Calculated properties

CuMnTe2 (P-4m2, tetragonal) / DFT-r2SCAN / lattice constant a: 4.278 Å / lattice constant c: 6.060 Å
KScO2 (P6_3/mmc, hexagonal), P-for-O substitution (P_O), 1 in 16 / DFT-r2SCAN / lattice constant a: 3.243 Å / lattice constant c: 12.73 Å / mean distance from the doped site to its 3 nearest neighbours: 2.600 Å / change in volume per atom: 6.412 %
Nb4O5 (P42/nmc), N substituting for O (site 1 of 2), 2.5% N / DFT-r2SCAN / lattice constant a: 6.659 Å / lattice constant c: 4.810 Å / mean distance from the doped site to its 4 nearest neighbours: 2.134 Å / change in volume per atom: -0.092 %
ordered Sn0.5Ge0.5Bi2Te4, Zr-for-Bi substitution (Zr_Bi) (site 2 of 2) in a sheet, 1 in 8 / DFT-r2SCAN / lattice constant a: 4.416 Å / lattice constant b: 7.589 Å / height between the outermost atoms: 11.25 Å / mean distance from the doped site to its 6 nearest neighbours: 2.960 Å / change in area per atom: 0.283 %
Co2Pt3Ni4 (C2/m, monoclinic) / DFT-r2SCAN / lattice constant a: 11.02 Å / lattice constant b: 3.598 Å / lattice constant c: 5.896 Å / density: 14.00 g/cm³ / mean distance to the nearest neighbour: 2.521 Å / β of the conventional cell: 107.9 °
InNiO3 (R3c, rhombohedral), Cd-for-Ni substitution (Cd_Ni), 1 in 8 / DFT-PBEsol / lattice constant a: 5.243 Å / lattice constant c: 13.55 Å / mean distance from the doped site to its 6 nearest neighbours: 2.199 Å / change in volume per atom: 3.627 %
Ca2RuZn6 (P-3m1, trigonal) / DFT-r2SCAN / lattice constant a: 5.657 Å / lattice constant c: 5.822 Å / density: 5.903 g/cm³ / mean distance to the nearest neighbour: 2.665 Å / shortest distance between two atoms: 2.559 Å
ZnS (P3m1), Sc substituting for Zn (site 1 of 8), 1 in 24 / DFT-r2SCAN / lattice constant a: 3.825 Å / lattice constant c: 25.05 Å / mean distance from the doped site to its 4 nearest neighbours: 2.483 Å / change in volume per atom: 1.373 %
ZrSn3S5Te3 (P3m1, trigonal), Br-for-S substitution (Br_S) (site 1 of 5), 1 in 15 / r²SCAN+D3(BJ) / lattice constant a: 3.836 Å / lattice constant c: 25.17 Å / mean distance from the doped site to its 3 nearest neighbours: 2.924 Å / change in volume per atom: 1.599 %
RbAmCO5 (P63/mmc), W substituting for Am, 1 in 6 / DFT-PBEsol / lattice constant a: 5.035 Å / lattice constant c: 11.11 Å / mean distance from the doped site to its 2 nearest neighbours: 1.799 Å / change in volume per atom: 1.300 %
Ag2CdSiSe2Te2 (C2), Ga substituting for Si, 1 in 4 / DFT-r2SCAN / lattice constant a: 13.77 Å / lattice constant b: 6.061 Å / lattice constant c: 6.045 Å / mean distance from the doped site to its 4 nearest neighbours: 2.516 Å / change in volume per atom: 0.403 %
MnHfF6 (R-3, rhombohedral) / DFT-r2SCAN (remark: doubtful: the cell may not be fully relaxed) / lattice constant a: 5.794 Å / lattice constant c: 14.22 Å [measured: c = 14.11 Å (LiSbF6 type, low-temperature form, at or below 185 K)]